Calculations on Pd3Cd (P63/mmc) with HSE06 yield a volume per atom of 16.0 A^3/atom. Calculations on Hf₂MoPtSi₂ (No. 26) with r2SCAN yield a volume per atom of 16.3 A^3/atom. With r2SCAN, we obtain for Ba₄MgSn (No. 123) a volume per atom of 49.1 A^3/atom. With PBEsol+D3, we obtain for Zn₂CdO₃ (No. 36) a volume per atom of 13.0 A^3/atom. Calculations on BaAl₄O₇ (No. 176) with HSE06 yield a volume per atom of 11.5 A^3/atom. Calculations on AuAg₃ (No. 12) with r2SCAN+D3(BJ) yield a volume per atom of 16.9 A^3/atom. Calculations on LaIrGe (P213) with PBEsol yield a volume per atom of 22.4 A^3/atom. With r2SCAN, we obtain for MoRuNiSi₃ (No. 160) a volume per atom of 14.6 A^3/atom. Calculations on Ta₅Cu (No. 2) with HSE12s yield a volume per atom of 17.2 A^3/atom. Calculations on Ga2GeSe (I-42d) with PBEsol yield a volume per atom of 23.9 A^3/atom. With r2SCAN, we obtain for TiCu₂Ag₂Al (No. 38) a volume per atom of 14.6 A^3/atom. With HSE06, we obtain for W₅MoAl₂ (No. 115) a volume per atom of 15.2 A^3/atom. Calculations on Hf₂TiSnTe₅S₃ (No. 6) with rev-vdW-DF2 yield a volume per atom of 27.2 A^3/atom. Calculations on Mg₂La₈Ag₄ZnCu (No. 10) with PBEsol yield a volume per atom of 26.5 A^3/atom. Calculations on Hg6SeSTe4 (Cm) with PBEsol yield a volume per atom of 32.0 A^3/atom. With r2SCAN, we obtain for BaSr₃Sb₄O₁₄ (No. 38) a volume per atom of 14.3 A^3/atom.